DFT results

Q: What does PBEsol give for CsCl-type TiRu?
A: The density of electronic states g(E) within roughly 0.2 eV on either side of the Fermi level is 0.262 states/eV per atom, the average v_F is 6.898 10⁵ m/s, the ħω_p (directional average) is 4.962 eV and the direction-averaged resistivity scaling figure of merit (ρ_0λ) is 14.56 10⁻¹⁶ Ω m².